Ni (Fm-3m), A step (close-packed, with a square microfacet) on the (111) surface, unreconstructed, one layer high, from the vicinal (112) surface with terraces 5.7 Å wide by RPBE on rescaled PBEsol geometries (remark: such dipoles came out smaller than the few measured ones) => electric dipole moment of one repeat length of step (positive for work function change ΔΦ < 0) 0.115 D
Rh (Fm-3m), [1-12]-oriented step edge on the (110) face, vicinal model: unreconstructed (11 9 -1), single-height steps, terrace width = 10.9 Å by r²SCAN+rVV10 on rescaled PBEsol geometries (remark: run without spin, though a magnetic state lies lower; rough, as it depends on the slab's thickness; such dipoles came out smaller than the few measured ones) => electric dipole moment of one repeat length of step (positive for work function change ΔΦ < 0) -0.023 D